Crystal, Symmetry, Functional, Remark, Energy of mixing from Cs2In3 and K2In3 in the I4/mmm structure [meV/atom]
tetragonal ordered Cs0.5K1.5In3, I4mm, r²SCAN, doubtful: it includes the strain energy of another functional's geometry, 8.224